According to r2SCAN, Y<sub>3</sub>As<sub>2</sub>Se in Immm, no. 71 has an electrons per atom (filled shells, Y 4d) of 2.0, an electrons per atom (filled shells, As 4s) of 1.5, a band centre from the Fermi level (filled shells, As 4s) of -11.33 eV, an electrons per atom (filled shells, As 4p) of 4.0, a band centre from the Fermi level (filled shells, As 4p) of -3.20 eV and an electrons per atom (filled shells, Se 4p) of 4.7. At the r2SCAN+rVV10 level, CrNbTe<sub>4</sub> in P2/m, no. 10 shows an electrons per atom (filled shells, Cr 3d) of 5.0, a band centre from the Fermi level (filled shells, Cr 3d) of -2.30 eV, an electrons per atom (filled shells, Nb 4d) of 4.2, a band centre from the Fermi level (filled shells, Nb 4d) of -2.89 eV, an electrons per atom (filled shells, Te 5s) of 1.8 and a band centre from the Fermi level (filled shells, Te 5s) of -11.33 eV. According to r2SCAN, CrNi<sub>3</sub>Sb<sub>4</sub> in P-3m1, no. 164 has an electrons per atom (filled shells, Cr 3d) of 5.0, a band centre from the Fermi level (filled shells, Cr 3d) of -2.15 eV, an electrons per atom (filled shells, Ni 3d) of 8.9, a band centre from the Fermi level (filled shells, Ni 3d) of -2.34 eV, an electrons per atom (filled shells, Sb 5s) of 1.7 and a band centre from the Fermi level (filled shells, Sb 5s) of -9.96 eV. At the r2SCAN+rVV10 level, Cs<sub>3</sub>Sr<sub>2</sub>Cl<sub>7</sub> in I4/mmm, no. 139 shows an electrons per atom (filled shells, Cs 5p) of 6.0, a band centre from the valence band top (filled shells, Cs 5p) of -6.05 eV, an electrons per atom (filled shells, Cl 3p) of 5.8 and a band centre from the valence band top (filled shells, Cl 3p) of -0.77 eV. According to r2SCAN, Y3RhPt2Zn2In in Amm2 has an electrons per atom (filled shells, Y 4d) of 2.1, a band centre from the Fermi level (filled shells, Y 4d) of -2.70 eV, an electrons per atom (filled shells, Rh 4d) of 8.6, a band centre from the Fermi level (filled shells, Rh 4d) of -2.29 eV, an electrons per atom (filled shells, Pt 5d) of 9.1 and a band centre from the Fermi level (filled shells, Pt 5d) of -3.55 eV. At the r2SCAN+rVV10 level, Ag<sub>2</sub>P<sub>2</sub>O<sub>5</sub>F<sub>2</sub> in C2/c, no. 15 shows an electrons per atom (filled shells, Ag 4d) of 9.9, a band centre from the valence band top (filled shells, Ag 4d) of -1.08 eV, an electrons per atom (filled shells, P 3p) of 1.0, a band centre from the valence band top (filled shells, P 3p) of -6.68 eV, an electrons per atom (filled shells, O 2p) of 4.9 and a band centre from the valence band top (filled shells, O 2p) of -4.31 eV. According to r2SCAN, MgMnCu4Ga2 in P4/mmm has an electrons per atom (filled shells, Mn 3d) of 5.6, a band centre from the Fermi level (filled shells, Mn 3d) of -3.23 eV, an electrons per atom (filled shells, Cu 3d) of 9.7, a band centre from the Fermi level (filled shells, Cu 3d) of -3.63 eV, an electrons per atom (filled shells, Ga 4s) of 1.4 and a band centre from the Fermi level (filled shells, Ga 4s) of -7.26 eV. According to r2SCAN, BaCaBiSbO<sub>6</sub> in P222, no. 16 has an electrons per atom (filled shells, Sb 5s) of 0.7, a band centre from the valence band top (filled shells, Sb 5s) of -8.22 eV, an electrons per atom (filled shells, Sb 5p) of 1.1, a band centre from the valence band top (filled shells, Sb 5p) of -4.92 eV, an electrons per atom (filled shells, O 2p) of 5.2 and a band centre from the valence band top (filled shells, O 2p) of -2.67 eV. At the r2SCAN+rVV10 level, C13H8CuN4O6 in P-1 shows an electrons per atom (filled shells, N 2p) of 3.3, a band centre from the valence band top (filled shells, N 2p) of -5.05 eV, an electrons per atom (filled shells, H 1s) of 0.6 and a band centre from the valence band top (filled shells, H 1s) of -6.77 eV. At the r2SCAN level, MgAu<sub>6</sub>Ge in P4/mmm, no. 123 shows an electrons per atom (filled shells, Au 5d) of 9.7, a band centre from the Fermi level (filled shells, Au 5d) of -4.58 eV, an electrons per atom (filled shells, Ge 4s) of 1.8, a band centre from the Fermi level (filled shells, Ge 4s) of -7.99 eV, an electrons per atom (filled shells, Ge 4p) of 2.9 and a band centre from the Fermi level (filled shells, Ge 4p) of -3.85 eV. At the r2SCAN level, ZrRh4Sn6 in I-42m shows an electrons per atom (filled shells, Zr 4d) of 2.8, a band centre from the Fermi level (filled shells, Zr 4d) of -2.38 eV, an electrons per atom (filled shells, Rh 4d) of 8.5, a band centre from the Fermi level (filled shells, Rh 4d) of -3.12 eV, an electrons per atom (filled shells, Sn 5s) of 1.4 and a band centre from the Fermi level (filled shells, Sn 5s) of -8.07 eV. According to r2SCAN, Pd3Cu2Au8 in P2/m has an electrons per atom (filled shells, Pd 4d) of 9.4, a band centre from the Fermi level (filled shells, Pd 4d) of -2.17 eV, an electrons per atom (filled shells, Cu 3d) of 9.8, a band centre from the Fermi level (filled shells, Cu 3d) of -2.46 eV, an electrons per atom (filled shells, Au 5d) of 9.8 and a band centre from the Fermi level (filled shells, Au 5d) of -4.24 eV.